At the HSE06 at r2SCAN's lattice level, an oxygen–phosphorus defect pair (O_P–P_In) in ZB indium monophosphide (defect charge +3, point group C3v) shows a P–O bond length at the defect (64-site supercell, single k-point) of 1.504 Å.